Computed values

According to HSE06, a (10-11) slab of Ru3HfBa4O12 (#166) (top layer Ba, then O, from the bulk band edges) has an ionization energy of 3.98 eV.
At the HSE06 level, the (101) surface of ZnTiN2 (I-42d) (ending in half a plane of N over Zn, from the bulk band edges) shows an ionization energy of 6.68 eV.
At the HSE06 level, the (110) surface of LuAsO4 (I41/amd) (ending in 2 O over LuAs, from the bulk band edges) shows an ionization energy of 9.42 eV.
According to HSE06, the (001) surface of SiTe2 (I-42d) (ending in half a plane of Te over Si, from the bulk band edges) has an ionization energy of 6.07 eV.